{"formula": "TiAlAs2", "sg": "No. 129", "xc": "a learned potential, on a structure that the potential relaxed and DFT didn't", "MLIP-relaxed volume (no DFT relaxation) [Å³ per atom]": 17.38, "MLIP formation energy (MLIP-relaxed structure, no DFT relaxation) [eV/atom]": -0.288, "ML-potential decomposition energy (negative if stable, structure relaxed by the potential and not by DFT) [meV atom⁻¹]": 526}
{"formula": "Ti2RuO5", "sg": "No. 31", "xc": "r2SCAN+U", "density [g/cm³]": 5.36, "E_hull (compound itself excluded from the hull) [meV atom⁻¹]": 64, "DOS at E_F [per eV per atom]": 0.19}
{"formula": "MgGeBi2", "sg": "No. 156", "xc": "r2SCAN+rVV10", "average volume per atom [Å³ per atom]": 28.9}
{"formula": "ScFe", "sg": "C2/m", "xc": "r²SCAN", "remark": "the magnetic order is undecided", "magnetization M [μ_B/atom]": 0.84}
{"formula": "MgBe2H6", "sg": "No. 14", "xc": "r²SCAN", "remark": "the crystal is unstable", "decomposition energy per H2 released [eV per molecule]": 0.07}
{"formula": "Lu3Mn2Si3", "sg": "No. 63", "xc": "r²SCAN", "max. atomic moment [Bohr magnetons]": 3.28, "μ_0M [T]": 0.00, "magnitude of the spin polarization at the Fermi level [%]": 0.00, "ferromagnetic stabilization energy relative to the lowest competing magnetic order [meV per magnetic atom]": -71}
{"formula": "tetragonal thallium indium ditelluride", "xc": "r2SCAN+rVV10", "ΔE_f [eV/atom]": -0.48}
{"formula": "ScNbF7", "sg": "No. 69", "xc": "r2SCAN+rVV10", "magnetization M [μ_B/atom]": 0.00}
{"formula": "LaAl2 (lanthanum dialuminide)", "sg": "No. 74", "observed": "LaAl2 (Fd-3m): band gap = 0 eV (a metal, no gap)", "xc": "r²SCAN", "calculated band gap [eV]": 0.00}
{"formula": "GeRu2O6", "sg": "No. 14", "xc": "r²SCAN", "average volume per atom [Å³ per atom]": 10.2}
{"formula": "Al2O3", "sg": "P2/m", "observed": "Al2O3 (phase not stated): band gap = 8.8 eV (direct)", "xc": "HSE06", "calculated band gap [eV]": 6.23}
{"formula": "Cu3AlAs2", "sg": "No. 8", "xc": "r2SCAN+rVV10", "ΔE_f [eV/atom]": -0.17}
{"formula": "Cs2OsO5", "sg": "No. 42", "case": "no spin", "xc": "r²SCAN", "ΔE_f [eV/atom]": -1.50}
{"formula": "CaNi5H7", "sg": "P63mc", "xc": "r²SCAN", "ΔE_f [eV/atom]": -0.18}
{"formula": "FeNiAs", "sg": "P4/nmm", "xc": "PBEsol", "remark": "the magnetic order is undecided", "magnetization M [μ_B/atom]": 0.00}
{"formula": "SrLaMnRhO6", "sg": "No. 146", "xc": "r2SCAN+U", "average volume per atom [Å³ per atom]": 11.8}
{"formula": "MgNb2Si", "sg": "No. 100", "xc": "r²SCAN", "remark": "the magnetic order is undecided", "magnetization M [μ_B/atom]": 0.03}
{"formula": "NbFeNiAs", "sg": "No. 62", "xc": "r2SCAN+rVV10", "ΔE_f [eV/atom]": -0.37}
{"formula": "Bi2ZnZrO6", "sg": "No. 9", "xc": "r2SCAN+rVV10", "average volume per atom [Å³ per atom]": 13.6}
{"formula": "CaCoC", "sg": "No. 14", "xc": "r²SCAN", "incompressibility [GPa]": 109}
{"formula": "Cu2GeSb2S6", "sg": "Cm", "case": "(10-1) surface", "xc": "r2SCAN+rVV10", "remark": "perhaps lowered by a distortion", "specific surface energy [J m-2]": 0.41}
{"formula": "CrN2 (chromium dinitride)", "sg": "No. 187", "xc": "r²SCAN", "G-modulus [GPa]": 253, "Young's modulus of elasticity [GPa]": 610}
{"formula": "AlCrGeSe5", "sg": "P-1", "xc": "r2SCAN+rVV10", "calculated minimum direct energy gap [eV]": 0.96}
{"formula": "Pt2Au2IrO5", "sg": "No. 131", "xc": "r²SCAN", "density [g/cm³]": 13.10, "E_hull (compound itself excluded from the hull) [meV atom⁻¹]": 392, "cohesive energy (E_coh) [eV/atom]": 4.14, "DOS at E_F [per eV per atom]": 0.46}